Relaxed structures from a DFT study of the reaction NH3 → NH2* + H* (dissociative adsorption) on bare Cu(100)

They can include metastable forms and reference structures, such as a clean host or a free molecule. Learned potentials proposed many of the starting structures, and made any amorphous part.

A slab (Cu64H3N), relaxed in r2SCAN+rVV10 with the first 32 atoms held:
68
Lattice="10.07 0 0 0 10.07 0 0 0 20" pbc="T T F"
Cu 1.259 1.259 6
Cu 3.776 1.259 6
Cu 6.294 1.259 6
Cu 8.811 1.259 6
Cu 1.259 3.776 6
Cu 3.776 3.776 6
Cu 6.294 3.776 6
Cu 8.811 3.776 6
Cu 1.259 6.294 6
Cu 3.776 6.294 6
Cu 6.294 6.294 6
Cu 8.811 6.294 6
Cu 1.259 8.811 6
Cu 3.776 8.811 6
Cu 6.294 8.811 6
Cu 8.811 8.811 6
Cu 0 0 7.78
Cu 2.518 0 7.78
Cu 5.035 0 7.78
Cu 7.552 0 7.78
Cu 0 2.518 7.78
Cu 2.518 2.518 7.78
Cu 5.035 2.518 7.78
Cu 7.552 2.518 7.78
Cu 0 5.035 7.78
Cu 2.518 5.035 7.78
Cu 5.035 5.035 7.78
Cu 7.552 5.035 7.78
Cu 0 7.552 7.78
Cu 2.518 7.552 7.78
Cu 5.035 7.552 7.78
Cu 7.552 7.552 7.78
Cu 1.259 1.255 9.568
Cu 3.793 1.275 9.596
Cu 6.277 1.274 9.596
Cu 8.811 1.255 9.569
Cu 1.26 3.78 9.569
Cu 3.792 3.761 9.597
Cu 6.279 3.76 9.597
Cu 8.811 3.78 9.569
Cu 1.255 6.296 9.576
Cu 3.774 6.292 9.569
Cu 6.298 6.293 9.569
Cu 8.816 6.297 9.577
Cu 1.257 8.807 9.576
Cu 3.772 8.812 9.568
Cu 6.298 8.812 9.568
Cu 8.815 8.808 9.577
Cu 0.001 0.004 11.314
Cu 2.519 -0.001 11.305
Cu 7.553 0 11.305
Cu 0 2.518 11.312
Cu 2.48 2.517 11.299
Cu 7.59 2.517 11.298
Cu 0.002 5.03 11.313
Cu 2.519 5.034 11.305
Cu 7.554 5.034 11.306
Cu 5.037 5.073 11.3
Cu 0 7.552 11.318
Cu 2.521 7.552 11.314
Cu 5.035 7.553 11.312
Cu 7.548 7.553 11.313
Cu 5.036 10.033 11.298
Cu 5.036 2.518 11.468
N 5.006 2.532 13.535
H 4.706 1.633 13.898
H 5.926 2.733 13.916
H 4.364 3.239 13.88

A slab (Cu64H3N), relaxed in r2SCAN+rVV10 with the first 32 atoms held:
68
Lattice="10.07 0 0 0 10.07 0 0 0 20" pbc="T T F"
Cu 1.259 1.259 6
Cu 3.776 1.259 6
Cu 6.294 1.259 6
Cu 8.811 1.259 6
Cu 1.259 3.776 6
Cu 3.776 3.776 6
Cu 6.294 3.776 6
Cu 8.811 3.776 6
Cu 1.259 6.294 6
Cu 3.776 6.294 6
Cu 6.294 6.294 6
Cu 8.811 6.294 6
Cu 1.259 8.811 6
Cu 3.776 8.811 6
Cu 6.294 8.811 6
Cu 8.811 8.811 6
Cu 0 0 7.78
Cu 2.518 0 7.78
Cu 5.035 0 7.78
Cu 7.552 0 7.78
Cu 0 2.518 7.78
Cu 2.518 2.518 7.78
Cu 5.035 2.518 7.78
Cu 7.552 2.518 7.78
Cu 0 5.035 7.78
Cu 2.518 5.035 7.78
Cu 5.035 5.035 7.78
Cu 7.552 5.035 7.78
Cu 0 7.552 7.78
Cu 2.518 7.552 7.78
Cu 5.035 7.552 7.78
Cu 7.552 7.552 7.78
Cu 1.255 1.255 9.573
Cu 3.773 1.258 9.567
Cu 6.298 1.259 9.567
Cu 8.815 1.256 9.575
Cu 1.26 3.772 9.567
Cu 3.791 3.791 9.595
Cu 6.279 3.791 9.595
Cu 8.811 3.772 9.567
Cu 1.259 6.298 9.567
Cu 3.792 6.277 9.595
Cu 6.278 6.278 9.595
Cu 8.811 6.299 9.568
Cu 1.256 8.814 9.575
Cu 3.771 8.81 9.567
Cu 6.298 8.811 9.567
Cu 8.814 8.814 9.575
Cu 0.001 0 11.317
Cu 2.521 0 11.31
Cu 5.035 -0.001 11.309
Cu 7.549 0 11.309
Cu 0.001 2.521 11.31
Cu 2.517 2.515 11.303
Cu 5.035 2.479 11.294
Cu 7.553 2.518 11.303
Cu 0.001 5.035 11.308
Cu 2.481 5.034 11.296
Cu 7.59 5.035 11.294
Cu -0.001 7.549 11.31
Cu 2.516 7.552 11.303
Cu 5.035 7.589 11.294
Cu 7.551 7.552 11.303
Cu 5.037 5.035 11.459
N 5.005 5.008 13.526
H 4.394 4.272 13.865
H 5.932 4.844 13.905
H 4.667 5.89 13.899

A slab (Cu64H3N), relaxed in r2SCAN+rVV10 with the first 32 atoms held:
68
Lattice="10.07 0 0 0 10.07 0 0 0 20" pbc="T T F"
Cu 1.259 1.259 6
Cu 3.776 1.259 6
Cu 6.294 1.259 6
Cu 8.811 1.259 6
Cu 1.259 3.776 6
Cu 3.776 3.776 6
Cu 6.294 3.776 6
Cu 8.811 3.776 6
Cu 1.259 6.294 6
Cu 3.776 6.294 6
Cu 6.294 6.294 6
Cu 8.811 6.294 6
Cu 1.259 8.811 6
Cu 3.776 8.811 6
Cu 6.294 8.811 6
Cu 8.811 8.811 6
Cu 0 0 7.78
Cu 2.518 0 7.78
Cu 5.035 0 7.78
Cu 7.552 0 7.78
Cu 0 2.518 7.78
Cu 2.518 2.518 7.78
Cu 5.035 2.518 7.78
Cu 7.552 2.518 7.78
Cu 0 5.035 7.78
Cu 2.518 5.035 7.78
Cu 5.035 5.035 7.78
Cu 7.552 5.035 7.78
Cu 0 7.552 7.78
Cu 2.518 7.552 7.78
Cu 5.035 7.552 7.78
Cu 7.552 7.552 7.78
Cu 3.776 1.264 9.514
Cu 1.252 1.261 9.562
Cu 6.301 1.261 9.562
Cu 8.811 1.257 9.572
Cu 1.292 3.782 9.611
Cu 3.776 3.791 9.585
Cu 6.26 3.783 9.611
Cu 8.811 3.774 9.559
Cu 1.279 6.272 9.592
Cu 3.777 6.278 9.591
Cu 6.274 6.272 9.592
Cu 8.811 6.296 9.568
Cu 1.263 8.824 9.579
Cu 3.776 8.809 9.562
Cu 6.289 8.824 9.579
Cu 8.811 8.812 9.573
Cu 0.005 0.004 11.306
Cu 2.532 0.009 11.342
Cu 5.019 0.009 11.342
Cu 7.546 0.004 11.306
Cu -0.001 2.519 11.302
Cu 2.517 2.459 11.326
Cu 5.037 2.459 11.326
Cu 7.554 2.519 11.302
Cu 7.571 5.033 11.305
Cu 10.051 5.033 11.305
Cu 0.001 7.549 11.302
Cu 7.553 7.549 11.302
Cu 2.509 7.597 11.287
Cu 5.045 7.597 11.288
Cu 2.467 5.033 11.457
Cu 5.085 5.032 11.457
H 3.774 1.291 11.993
N 3.776 5.008 12.895
H 3.776 4.181 13.484
H 3.776 5.814 13.511

A slab (Cu64H3N), relaxed in r2SCAN+rVV10 with the first 32 atoms held:
68
Lattice="10.07 0 0 0 10.07 0 0 0 20" pbc="T T F"
Cu 1.259 1.259 6
Cu 3.776 1.259 6
Cu 6.294 1.259 6
Cu 8.811 1.259 6
Cu 1.259 3.776 6
Cu 3.776 3.776 6
Cu 6.294 3.776 6
Cu 8.811 3.776 6
Cu 1.259 6.294 6
Cu 3.776 6.294 6
Cu 6.294 6.294 6
Cu 8.811 6.294 6
Cu 1.259 8.811 6
Cu 3.776 8.811 6
Cu 6.294 8.811 6
Cu 8.811 8.811 6
Cu 0 0 7.78
Cu 2.518 0 7.78
Cu 5.035 0 7.78
Cu 7.552 0 7.78
Cu 0 2.518 7.78
Cu 2.518 2.518 7.78
Cu 5.035 2.518 7.78
Cu 7.552 2.518 7.78
Cu 0 5.035 7.78
Cu 2.518 5.035 7.78
Cu 5.035 5.035 7.78
Cu 7.552 5.035 7.78
Cu 0 7.552 7.78
Cu 2.518 7.552 7.78
Cu 5.035 7.552 7.78
Cu 7.552 7.552 7.78
Cu 1.263 1.281 9.602
Cu 3.756 1.279 9.593
Cu 6.275 1.273 9.579
Cu 8.827 1.278 9.588
Cu 1.26 3.758 9.592
Cu 3.755 3.758 9.551
Cu 6.301 3.782 9.556
Cu 8.833 3.756 9.593
Cu 1.275 6.273 9.578
Cu 3.789 6.297 9.558
Cu 6.286 6.286 9.59
Cu 8.811 6.292 9.562
Cu 1.261 8.812 9.559
Cu 3.783 8.815 9.561
Cu 6.292 8.814 9.57
Cu 8.804 8.81 9.567
Cu 5.032 0.019 11.304
Cu 7.544 0.006 11.299
Cu 5.031 2.547 11.347
Cu 7.521 2.521 11.305
Cu 5.045 5.036 11.341
Cu 7.563 5.029 11.301
Cu 0.005 5.072 11.294
Cu 2.56 5.058 11.323
Cu 0.006 7.548 11.301
Cu 2.518 7.546 11.301
Cu 5.03 7.564 11.304
Cu 7.556 7.552 11.306
Cu 2.532 10.024 11.289
Cu 10.054 10.024 11.282
Cu 2.56 2.504 11.501
Cu 10.004 2.522 11.455
H 3.881 3.85 11.956
N 1.205 2.453 12.916
H 1.178 1.611 13.482
H 1.221 3.242 13.552

A slab (Cu64H3N), relaxed in r2SCAN+rVV10 with the first 32 atoms held:
68
Lattice="10.07 0 0 0 10.07 0 0 0 20" pbc="T T F"
Cu 1.259 1.259 6
Cu 3.776 1.259 6
Cu 6.294 1.259 6
Cu 8.811 1.259 6
Cu 1.259 3.776 6
Cu 3.776 3.776 6
Cu 6.294 3.776 6
Cu 8.811 3.776 6
Cu 1.259 6.294 6
Cu 3.776 6.294 6
Cu 6.294 6.294 6
Cu 8.811 6.294 6
Cu 1.259 8.811 6
Cu 3.776 8.811 6
Cu 6.294 8.811 6
Cu 8.811 8.811 6
Cu 0 0 7.78
Cu 2.518 0 7.78
Cu 5.035 0 7.78
Cu 7.552 0 7.78
Cu 0 2.518 7.78
Cu 2.518 2.518 7.78
Cu 5.035 2.518 7.78
Cu 7.552 2.518 7.78
Cu 0 5.035 7.78
Cu 2.518 5.035 7.78
Cu 5.035 5.035 7.78
Cu 7.552 5.035 7.78
Cu 0 7.552 7.78
Cu 2.518 7.552 7.78
Cu 5.035 7.552 7.78
Cu 7.552 7.552 7.78
Cu 1.264 3.776 9.514
Cu 1.261 1.252 9.562
Cu 3.783 1.292 9.611
Cu 6.272 1.278 9.592
Cu 8.824 1.263 9.579
Cu 3.791 3.776 9.586
Cu 6.278 3.776 9.59
Cu 8.809 3.776 9.562
Cu 1.261 6.3 9.563
Cu 3.782 6.26 9.611
Cu 6.272 6.274 9.592
Cu 8.824 6.289 9.579
Cu 1.258 8.811 9.572
Cu 3.774 8.811 9.56
Cu 6.296 8.811 9.568
Cu 8.812 8.811 9.573
Cu 0.004 0.006 11.306
Cu 2.52 -0.001 11.302
Cu 7.549 0 11.301
Cu 0.009 2.533 11.343
Cu 2.459 2.517 11.327
Cu 7.597 2.508 11.287
Cu 0.008 5.02 11.343
Cu 2.459 5.035 11.327
Cu 7.596 5.045 11.287
Cu 0.004 7.547 11.306
Cu 2.519 7.553 11.302
Cu 5.033 7.571 11.305
Cu 7.549 7.553 11.301
Cu 5.033 10.051 11.304
Cu 5.032 2.467 11.457
Cu 5.032 5.085 11.457
H 1.296 3.775 11.994
N 5.014 3.776 12.895
H 4.191 3.776 13.489
H 5.825 3.776 13.505
